At the an optimally tuned hybrid (PBE-based, with a spin-orbit correction) level, Cd₃GeO₅ (P4/nmm, No. 129) shows a calculated E_g^dir − E_g (optimally tuned hybrid) of 0.00 eV.